First-principles data

Compound  Space group  Theory  Remark  Mixing energy relative to Au₃Ag and Cd₃Ag in the Cmmm structure [meV per atom]
CdAu₅Ag₂  Immm  r2SCAN+SOC  doubtful: it includes the strain energy of another functional's geometry  -68.08